DFT (r2SCAN) predicts that monoclinic K5Mo4SbO16 in C2/c has a ρ of 3.65 g/cc, a formation energy with respect to competing phases of 8 meV atom⁻¹ and an atomization energy per atom of 5.05 eV/atom.
r2SCAN+rVV10 gives monoclinic strontium bismuth oxide Sr4Bi2O in P21/c a ρ of 5.60 g/cc, a formation energy with respect to competing phases of 55 meV atom⁻¹ and an atomization energy per atom of 3.92 eV/atom.